Computed values

orthorhombic Ca2Zn3Al5 (space group Ibam, orthorhombic)
functional: r2SCAN
second-order elastic constant C11: 122 GPa
second-order elastic constant C12: 45.8 GPa
second-order elastic constant C13: 46.1 GPa
second-order elastic constant C22: 114 GPa
second-order elastic constant C23: 30.7 GPa
second-order elastic constant C33: 116 GPa

triclinic CsK2Fe3(P2O7)2Cl (space group P-1, triclinic)
functional: r2SCAN+U
second-order elastic constant C44: 25.6 GPa
second-order elastic constant C55: 22.6 GPa
second-order elastic constant C66: 29.4 GPa
second-order elastic constant C14: 3.3 GPa
second-order elastic constant C15: 6.3 GPa
second-order elastic constant C16: -2.6 GPa

CoAuF6 (space group P-1)
functional: r2SCAN+U+rVV10
second-order elastic constant C44: 21.4 GPa
second-order elastic constant C55: 36.0 GPa
second-order elastic constant C66: 18.7 GPa
second-order elastic constant C14: -15.2 GPa
second-order elastic constant C15: 7.7 GPa
second-order elastic constant C16: 5.1 GPa

Na2AuBi (space group Cmcm)
functional: r2SCAN+rVV10
second-order elastic constant C11: 53.4 GPa
second-order elastic constant C12: 11.2 GPa
second-order elastic constant C13: 5.2 GPa
second-order elastic constant C22: 54.9 GPa
second-order elastic constant C23: 31.6 GPa
second-order elastic constant C33: 55.3 GPa

YCuZnGa2 (space group I-4m2)
functional: r2SCAN
second-order elastic constant C11: 171 GPa
second-order elastic constant C12: 40.0 GPa
second-order elastic constant C13: 72.3 GPa
second-order elastic constant C33: 150 GPa
second-order elastic constant C44: 49.3 GPa
second-order elastic constant C66: 45.3 GPa

monoclinic AgTe2S4 (space group C2/m, monoclinic)
functional: r2SCAN+rVV10
second-order elastic constant C46: 3.5 GPa

CaHfPt2 (space group P4/mmm)
functional: r2SCAN
second-order elastic constant C11: 176 GPa
second-order elastic constant C12: 91.3 GPa
second-order elastic constant C13: 70.0 GPa
second-order elastic constant C33: 157 GPa
second-order elastic constant C44: 36.7 GPa
second-order elastic constant C66: 53.0 GPa

Ba5(AsO4)2(SO4)S (space group Pm)
functional: r2SCAN
second-order elastic constant C44: 29.1 GPa
second-order elastic constant C55: 29.1 GPa
second-order elastic constant C66: 28.7 GPa
second-order elastic constant C15: 1.7 GPa
second-order elastic constant C25: 0.3 GPa
second-order elastic constant C35: 0.8 GPa

monoclinic Ca8AgIn2 (space group C2/m, monoclinic)
functional: r2SCAN
second-order elastic constant C11: 38.7 GPa
second-order elastic constant C12: 17.7 GPa
second-order elastic constant C13: 15.7 GPa
second-order elastic constant C22: 54.0 GPa
second-order elastic constant C23: 19.6 GPa
second-order elastic constant C33: 41.5 GPa

triclinic AgFeV2O7 (space group P-1, triclinic)
functional: r2SCAN+U
second-order elastic constant C45: 6.2 GPa
second-order elastic constant C46: -5.0 GPa
second-order elastic constant C56: 10.7 GPa

Cu2CdO4 (space group I41/amd)
functional: r2SCAN
remark: elastically unstable
second-order elastic constant C11: 193 GPa
second-order elastic constant C12: 35.8 GPa
second-order elastic constant C13: 38.7 GPa
second-order elastic constant C33: 67.7 GPa
second-order elastic constant C44: 17.6 GPa
second-order elastic constant C66: -6.6 GPa

orthorhombic Ba5Sb4 (space group Cmce, orthorhombic)
functional: r2SCAN+rVV10
second-order elastic constant C11: 58.4 GPa
second-order elastic constant C12: 15.0 GPa
second-order elastic constant C13: 15.5 GPa
second-order elastic constant C22: 61.5 GPa
second-order elastic constant C23: 19.8 GPa
second-order elastic constant C33: 60.9 GPa

CoFeV4O12 (space group P1)
functional: r2SCAN+U
second-order elastic constant C24: 6.2 GPa
second-order elastic constant C25: 2.6 GPa
second-order elastic constant C26: 3.8 GPa
second-order elastic constant C34: 4.2 GPa
second-order elastic constant C35: 1.4 GPa
second-order elastic constant C36: 4.2 GPa

C3H3O2N4I (space group P-1)
functional: r2SCAN+rVV10
second-order elastic constant C44: 10.7 GPa
second-order elastic constant C55: 7.4 GPa
second-order elastic constant C66: 5.0 GPa
second-order elastic constant C14: -1.4 GPa
second-order elastic constant C15: -0.6 GPa
second-order elastic constant C16: 0.7 GPa

monoclinic Sr3Pd2O6 (space group C2/c, monoclinic)
functional: r2SCAN
second-order elastic constant C11: 169 GPa
second-order elastic constant C12: 81.2 GPa
second-order elastic constant C13: 82.4 GPa
second-order elastic constant C22: 158 GPa
second-order elastic constant C23: 60.6 GPa
second-order elastic constant C33: 198 GPa

L21 HoCu2In
functional: r2SCAN
second-order elastic constant C11: 144 GPa
second-order elastic constant C12: 75.0 GPa
second-order elastic constant C44: 55.3 GPa